## indium vanadate-I, Mn at the In position (Mn_In) (site 2 of 2), 1 of 4 replaced
GGA-PBEsol results
substitution energy E_sub: 0.52 eV

## Ge2SbS3 (space group P-1), Te substituting for Sb, 1 in 6
mBEEF results
remark: doubtful: it includes the strain energy of another functional's geometry
substitution energy E_sub: 0.44 eV

## Ta₄MoSSe₉ (space group Cm), As at the Se position (AsSe) (site 9 of 9), 1 of 27 replaced
r2SCAN+D3(BJ) results
substitution energy E_sub: 1.51 eV

## strontium aluminum germanide Sr₃Al₂Ge₄ (space group C2/m), Hg at the Al position (HgAl), 1 of 6 replaced
GGA-PBEsol results
substitution energy E_sub: 0.37 eV

## In5GaSe6 (space group P3m1), Pb substituting for In (site 2 of 5), 1 in 20
BEEF-vdW results
substitution energy E_sub: 1.13 eV

## scandium titanium rhodium boride Sc₂TiRh₅B₂ (space group P4/mbm), P at the B position (PB), 1 of 8 replaced
r²SCAN results
substitution energy E_sub: -0.19 eV

## strontium mononitride (space group C2/m), C at the N position (CN) (6-fold site), 1 of 16 replaced
HSE results
remark: doubtful: it includes the strain energy of another functional's geometry
substitution energy E_sub: 3.73 eV

## In2S3 (space group R-3c), Re substituting for In, 1 in 12
r²SCAN results
substitution energy E_sub: 2.13 eV

## Mo10Si5P (space group I422), Sb substituting for Si (next to 8 Mo and 2 P), 1 in 15
GGA-PBEsol results
substitution energy E_sub: 3.47 eV

## beta-PbO (space group Pbcm), Ir substituting for Pb, 1 in 16
rVV10 results
substitution energy E_sub: 3.47 eV

## K₂PbSeTe (space group P1̄), Sn at the Pb position (SnPb), 1 of 6 replaced
DFT-LDA results
remark: doubtful: it includes the strain energy of another functional's geometry
substitution energy E_sub: -0.14 eV

## sodium silver titanium telluride NaAg₃TiTe₄ (space group P4̄3m), Mn at the Ag position (MnAg), 1 of 12 replaced
SevenNet-l3i5 (machine-learned potential) results
substitution energy E_sub: 0.20 eV

## hexagonal mercuric oxide, Ir at the Hg position (IrHg), 1 of 12 replaced
r2SCAN+rVV10 results
remark: doubtful
substitution energy E_sub: 2.08 eV

## zirconium titanium tin telluride Zr₂TiSnTe₈ (space group P2/m), Se at the Te position (SeTe) (next to 1 Sn, 1 Ti and 1 Zr), 1 of 16 replaced
PET-OMat-S (machine-learned potential) results
remark: doubtful: it includes the strain energy of another functional's geometry
substitution energy E_sub: -0.52 eV

## MoAl5 (space group R-3c), Bi substituting for Mo, 1 in 8
r²SCAN results
substitution energy E_sub: 5.55 eV

## copper aluminum iodide CuAlI₄ (space group I4̄), In at the Al position (InAl), 1 of 5 replaced
r²SCAN results
substitution energy E_sub: 0.62 eV

## Sr2TiTaO6 (space group Fm-3m), Rb substituting for Sr, 1 in 8
GGA-PBEsol results
remark: doubtful
substitution energy E_sub: 1.57 eV

## Sr₂Pd₄CuSn₃ intermetallic (space group P4̄m2), Pt at the Pd position (PtPd) (site 1 of 3), 1 of 16 replaced
PET-MAD-S 1.6 (machine-learned potential) results
substitution energy E_sub: -0.20 eV

## ordered Hf₀.₅Ti₀.₅Te₂ (space group Imma), In at the Hf position (InHf), 1 of 4 replaced
r2SCAN+SOC results
remark: doubtful: it includes the strain energy of another functional's geometry
substitution energy E_sub: 2.27 eV

## Al₆BP₇ (space group R3m), Se at the P position (SeP) (site 4 of 7), 1 of 21 replaced
r2SCAN+D3(BJ) results
substitution energy E_sub: 0.76 eV

## BaAg₂SiSe₂Te₂ (space group C2), Bi at the Se position (BiSe), 1 of 8 replaced
GGA-PBEsol results
substitution energy E_sub: 1.75 eV

## chalcopyrite CuBSe2 (space group I-42d), Ga substituting for Cu, 1 in 8
r2SCAN+rVV10 results
substitution energy E_sub: 2.66 eV

## fluorite-type PtSn₂, vanadium at the Sn position, 1 of 16 replaced
MACE-MPA-0 (machine-learned potential) results
substitution energy E_sub: 0.74 eV

## NiHfP2 (space group P4/nmm), Au substituting for Ni, 1 in 8
GGA-PBEsol results
substitution energy E_sub: 2.40 eV

## palladium thallium selenide Pd₂TlSe₃ (space group P3̄m1), Co at the Pd position (CoPd) (6-fold site), 1 of 12 replaced
GGA-PBEsol results
remark: doubtful: it relaxed to a cell whose proportions differ from the given one's by over 8%
substitution energy E_sub: 0.00 eV

## Nb₆MoRu intermetallic (space group I4/mmm), Au at the Ru position (AuRu), 1 of 4 replaced
r2SCAN+SOC results
substitution energy E_sub: 0.92 eV

## K3YCl6 (space group R-3), F substituting for Cl, 1 in 18
SevenNet-l3i5 (machine-learned potential) results
substitution energy E_sub: -1.98 eV

## calcium copper aluminum sulfide CaCu₂AlS₄ (space group I4̄2m), Cd at the Al position (CdAl), 1 of 4 replaced
r2SCAN+D3(BJ)-ATM results
substitution energy E_sub: 2.58 eV

## Ga2S3 (space group I41md), Zn substituting for Ga, 1 in 16
TM results
remark: doubtful: it includes the strain energy of another functional's geometry
substitution energy E_sub: 1.46 eV

## Ti₄MnCu intermetallic (space group P4/mmm), Hf at the Ti position (HfTi) (13-fold site), 1 of 16 replaced
optPBE-vdW results
remark: doubtful: it includes the strain energy of another functional's geometry
substitution energy E_sub: 0.34 eV

## Pt₂Au₂Cu₃ intermetallic (space group P1̄), In at the Au position (InAu), 1 of 8 replaced
BEEF-vdW results
remark: doubtful: it includes the strain energy of another functional's geometry
substitution energy E_sub: -0.49 eV

## Ca₂SnGeSe₄ (space group P2/m), Al at the Ge position (AlGe), 1 of 4 replaced
r²SCAN results
substitution energy E_sub: 0.01 eV